Computed values

r2SCAN+rVV10 run on (101)-oriented alpha-cristobalite SiO₂ with a silanol number of 4.9 OH/nm2 (all single silanols), reaction O-SiMe2(NMe2)* + O → O-SiOMe(NMe2)* + Me (ligand's substitution by a radical; following O-H* + SiMe2(NMe2)2 → O-SiMe2(NMe2)* + HNMe2; the grafted Si is bonded to one O of the surface), periodic cell with a 1.63 nm² cross section finished: d(Si–O) of the new bond in the product = 1.56 angstrom
r²SCAN run on heavily Tl-doped 4H-SiC (P6_3mc) with 6.25% substitution on the Si sublattice (3.0×10²¹ cm⁻³), ordered array of neutral impurities on hexagonal (h) sites, 4 nearest-neighbor C, pure host's r2SCAN lattice, local symmetry 3m, spin-orbit coupling neglected (remark: not checked against measurements) finished: calculated bandgap of the undoped material = 2.605 eV
optB88-vdW//rev-vdW-DF2 run on Al(CH3CH(CH2)CH3)Cl adsorbed on Al-terminated D023-ZrAl3(110) (remark: the same calculation in rev-vdW-DF2 missed its lab check) finished: formation energy taking Al(s), CH₄(g), HCl(g) and H₂(g) as the reference states = -0.06 eV
HSE06 ΔSCF run on orthorhombic Hf₀.₅Zr₀.₅O₂(100)/amorphous SiO₂ stack, O atom (bonded to 1 Al at 1.74 Å and 1 Zr at 1.89 Å with an angle of 127°; bonded to the added Al; 0.5 Å into the orthorhombic Hf0.5Zr0.5O2 from the interface) at an O vacancy with 2 Al in place of Hf and Zr beside it (charge 0; 1.1 Å into the orthorhombic Hf0.5Zr0.5O2 from the interface) in a stack (remark: atoms' shifts narrowly missed their lab check; one small model of the interface; the alloy is an ordered stand-in) finished: O 1s core-level shift vs. the average line in pristine orthorhombic Hf₀.₅Zr₀.₅O₂ = -0.87 eV
PBE0-D3(BJ)/SMD//B3LYP-D4 run on the aqueous cleavage of the Si-O bond of Si(OSiH3)(CH3)2-OSiH3 (a cluster model of a low-k organosilicate) by H2PO4⁻, 3 further explicit waters, etchant at 1 mol/L, associative path (remark: this method missed its lab check; the change with temperature is unreliable) finished: log10 of the reaction rate per bond in 1/s from the Eyring equation at 80 °C with 1 M etchant = -1.2, log10 of the reaction rate per bond in 1/s from the Eyring equation at 160 °C with 1 M etchant = -0.5
RPBE//rev-vdW-DF2 run on O₂* splitting into 2 O* on Rh(111) precovered with 1.3 hfac per nm², 1.57 nm² cell, hfac: hexafluoroacetylacetonate finished: transition-state energy relative to the adsorbed reactant = 0.11 eV, reverse activation energy relative to the separately adsorbed products = 2.54 eV
r2SCAN + one-dimensional multiphonon theory with HSE06 coupling run on bixbyite indium oxide in Ia-3, N_O–V_O center, M_tot = 1 μ_B at q = +2, M_tot = 0 μ_B at q = +1, metastable state at q = +2 (remark: one charge is never the lowest (negative U); the host also self-traps holes; the repulsion is overstated; such values missed their lab check badly, and real capture can be far faster) finished: direct MPE hole capture cross section at 300 K (initial charge +1) = 7.9e-21 cm²
optB86b-vdW on r2SCAN geometries run on MoN in Pnma, Re on Mo's site (remark: not checked against measurements; the perfect host can distort, which makes this less sure) finished: Re impurity formation energy, referenced to bulk Re and bulk Mo = 1.37 eV